DFT results

Compound  Case  Functional  Remark  Transition level above valence band of amorphous ZrO2 (+1/0) [eV]
near-interface oxygen vacancy in a-ZrO2/a-Al2O3  a-Al2O3 side of interface 1, d = 0.1 Å  DFT (r2SCAN)  one site in one model; a metastable level in HSE06; the same calculation in HSE06 missed its lab check  2.70